Calculated properties

formula & system & functional & remark & bulk-to-segregation-site energy difference for the solute, substitutional in bulk NiSi as reference (negative = exothermic segregation) [eV] \\
\hline
Ti_Ni substitutional defect at the (011) twin boundary in MnP-type NiSi & Ni substitutional site, 2.7 Å off the boundary plane, 1 solute/0.66 nm² & r²SCAN & not checked against measurements & -0.28 \\